Crystal & Space group & Method & Ratio of absorption cross-section to particle volume for a small sphere suspended in water at wavelengths of 400 to 700 nm [μm²/μm³] & Ratio of absorption cross-section to particle volume for a small sphere suspended in water at wavelengths of 700 to 1350 nm [μm²/μm³] \\
\hline
orthorhombic Nb3MoRu2 & Cmmm, No. 65 & r²SCAN & 7.8 & 3.1 \\
orthorhombic CuSb2 & Pnnm, No. 58 & r²SCAN & 12 & 2.9 \\
tetragonal Sr2Pd4In3Ge & P-4m2, No. 115 & r²SCAN & 37 & 3.6 \\
tetragonal NbPdAu2 & P4/mmm, No. 123 & r²SCAN & 13 & 3.7 \\